r²SCAN gives CaNa₂Cl₄ in Cmmm, orthorhombic (remark: without LO-TO splitting) a highest zone-center phonon frequency of 267 cm⁻¹. PET-MAD-S 1.6 (machine-learned potential) gives Al₂GaN₃ in I4/mmm, tetragonal (at 10 GPa) a volume of 8.3 Å³ per atom. vdW-DF2 predicts that Ga₂Ti₆N in P-3m1, trigonal has a computed band gap of 0.00 eV. HSE06+D3(BJ) predicts that BiSb₃S₄Te₂ in Pm, monoclinic has a mean electron effective mass of 0.19 electron masses. r²SCAN gives LaAl2SiSn in P3m1 a density of states within about 0.2 eV of the Fermi level of 0.373 states/eV per atom, a Drude plasma energy (mean over directions) of 4.011 eV, a Drude plasma energy (in the basal plane) of 4.801 eV, a Drude plasma energy (along c) of 1.473 eV, a resistivity times mean free path, ρλ (mean over directions) of 20.32 10⁻¹⁶ Ω m² and a resistivity times mean free path, ρλ (in the basal plane) of 14.36 10⁻¹⁶ Ω m². HSE predicts that AgZrHf₂N in P4/mmm, tetragonal has a lowest optical phonon at the zone centre (negative if imaginary) of 105.6 cm⁻¹. PET-OMat-S (machine-learned potential) gives CsRb2KH4 in P4/mmm (-4.5% biaxial strain in the (001) plane) (remark: without LO-TO splitting) a highest zone-center phonon frequency of 722 cm⁻¹. GGA-PBEsol predicts that InLaSe₂ in Pmn2₁, orthorhombic has a computed band gap of 1.15 eV. r²SCAN gives MoMn2O6 in P-31m (remark: without LO-TO splitting) a highest zone-center phonon frequency of 560 cm⁻¹. SCAN predicts that LiAgTe in Cmme has a computed smallest direct gap of 2.575 eV. PET-OMAD-S+D3(BJ) (machine-learned potential) gives SnSi₄C₅ in I-4, tetragonal a lowest optical phonon at the zone centre (negative if imaginary) of 216.2 cm⁻¹, a mean lattice thermal conductivity at 300 K of 112.4 W/(m K), a lattice thermal conductivity across the c axis at 300 K of 114.7 W/(m K), a lattice thermal conductivity along the c axis at 300 K of 107.8 W/(m K) and a mean lattice thermal conductivity at 300 K with a single isotope of each element of 131.7 W/(m K). GGA-PBEsol predicts that Cd₃N₂ in C2/m, monoclinic (on the lattice of Ca3N2) has a lowest optical phonon at the zone centre (negative if imaginary) of -130.3 cm⁻¹.